Simulation summary

crystal	symmetry	functional	remark	ΔH_f [eV per atom]
As1 Se2	R-3m, no. 166	SevenNet-0 (machine-learned potential)	doubtful: it includes the strain energy of another functional's geometry	-0.08